Computed values

r²SCAN molecular dynamics gives the recoil ejection of HfCl4 from the surface of amorphous HfO$_2$ after 7.5 per nm² O-to-2 Cl replacements on the bare surface (whole HfCl$_4$ group kicked away from the surface along its normal, ligands shared with neighbours included, 2 Hf-Cl and 1 Cl-Hf surface bonds, Hf 1.39 Å below the topmost atom, 1.19 nm² slab cell at 0 K, single trajectory, 5.693 eV recoil) (remark: a learned potential made the glass) a force on the HfCl$_4$ group directed back towards the surface at 29.04 fs of 2.17 eV/Å, a force on the HfCl$_4$ group directed back towards the surface at 59.04 fs of 1.64 eV/Å, a force on the HfCl$_4$ group directed back towards the surface at 95.04 fs of 0.72 eV/Å, a force on the HfCl$_4$ group directed back towards the surface at 131.04 fs of 0.56 eV/Å, a force on the HfCl$_4$ group directed back towards the surface at 167.04 fs of 0.68 eV/Å and a force on the HfCl$_4$ group directed back towards the surface at 206.04 fs of 0.67 eV/Å.

r²SCAN with half a core hole gives an O atom (neighbours Zn at 1.88 Å (which has 3 O), Zn at 1.93 Å (5 O), Zn at 1.94 Å (4 O); 3.32 Å from the defect) at an O vacancy (charge 0; the missing O was bonded to 2 In and 2 Zn; nearest metals Zn at 1.7 Å, In at 2.0 Å, In at 2.1 Å, Zn at 2.4 Å and In at 3.2 Å) in amorphous In-Ga-Zn-O (In:Ga:Zn = 1:1:2) (broadening = 1 eV, energy calibrated to expt. ZnO peak) (remark: not checked against measurements; a learned potential made the glass) an O K-edge absorption intensity at the top of peak 1 of 3 (as a cross section) of 0.96 Mb, an oxygen K-edge photoabsorption cross section at peak 2 of 3 of 0.93 Mb and an O K-edge absorption cross section at the 3rd of 3 peaks of 0.66 Mb.

DFT-r2SCAN gives an O atom (bonded to 1 In and 2 Ga; 1.74 Å from the defect) at interstitial H (charge -1; as a hydroxyl; nearest metals In at 2.5 Å, Ga at 2.6 Å, Ga at 2.6 Å, In at 3.0 Å and Ga at 3.2 Å) in amorphous In-Ga oxide (In:Ga = 1:5) (remark: not checked against measurements; a learned potential made the glass; metals trap two of the electrons, and in HSE06 such forms are almost never as stable as charge +1; without the cell's charged background, about 0.2 eV higher per unit of positive charge; with the core hole its sign may differ) an initial-state oxygen 1s core-electron binding energy minus its mean value in the film without defects of 0.18 eV and an initial-state O 1s core-level shift (CLS) from the same atom's binding energy in the pristine structure of -0.09 eV.

DFT-r2SCAN predicts that Rh at the Σ3 (110) twist grain boundary in bcc Mo (one solute atom per 0.84 nm²) (remark: only its sign was checked against measurements) has a Rice-Wang embrittlement energy per solute atom, signed negative for embrittlers and positive for cohesion enhancers, solute at its lowest-energy site on either fracture surface of -0.43 eV and a segregation-induced change in ideal work of fracture per unit area, solute at its most stable site on either fracture surface of -0.08 J/m^2.

LC-ωPBE-D3(BJ)/SMD//B3LYP-D4 predicts that H$_3$O⁺-mediated Ti–O bond hydrolysis in Ti(OH)$_3$–OTi(OH)$_3$ (TiO$_2$ cluster model) in aqueous solution (1 extra explicit H2O, 1 M etchant, hydrolysis) (remark: this method missed its lab check; includes the metal's uptake of water; the metal may hold too few waters; with so few waters the separated reactants lie too high, so the etchant seems too reactive; forms with a further bridge, which can be much lower, were left out) has a relative Gibbs energy of the pre-reactive complex (25 °C, separated reactants as zero) of -21.8 kJ/mol, a free energy barrier to Ti–O bond breaking measured from the isolated reactants at 25 °C of 22.8 kJ/mol and a relative free energy of the product complex (PC) at 25 °C, with the sum of the isolated reactants set to zero of 11.8 kJ/mol.

r²SCAN+rVV10 predicts that Ba,W-codoped polar orthorhombic Hf$_{0.5}$Zr$_{0.5}$O$_2$ (Pca2₁) with 3.12% Ba and 3.12% W on the cation sites (fully relaxed, single Hf$_{15}$Zr$_{15}$BaWO$_{64}$ SQS) (remark: not checked against measurements) has a Hill average of the bulk modulus, K$_H$ of 192 GPa and an arithmetic mean of the Voigt and Reuss shear moduli of 103 GPa.

DFT-r2SCAN predicts that SiGe (space group F-43m) doped with V to 1.5×10²¹ cm⁻³ (6.25% substitution of Si) (ordered alloy, neutral dopants in a periodic supercell, undoped r2SCAN lattice parameters, without SOC) (remark: not checked against measurements) has an average energy of the spin-majority V d-derived level within the conduction band, referenced to the valence-band maximum of 1.31 eV, a bottom of the V d level in the majority-spin channel of the conduction band, relative to the valence band maximum of 0.97 eV, a top of the spin-majority V d-derived band in the CB, measured from the VBM of 1.92 eV, an electron filling of the spin-majority V d-derived level in the conduction band of 0.0 % and a vanadium share of the majority-spin V d band in the conduction band of 54 %.

DFT-HSE06 predicts that Al on In's site next to Zn on In's site in bixbyite In2O3 in Ia-3 (charge 0, spin 1/2, on the In site with 6 O at a mean 2.18 Å and the In site with 6 O at a mean 2.19 Å, about C1 symmetry, nucleus: In with 6 O at 2.12 to 2.24 Å, 2.24 Å from the atom with the most spin) (remark: a lower, rearranged state exists; the isotropic part lacks core polarization) has an indium-115 isotropic HFC constant of -96.2 MHz and a ¹¹⁵In anisotropic HF coupling A$_{aniso}$ (A∥ = A$_{iso}$ + 2A_aniso) of -2.57 MHz.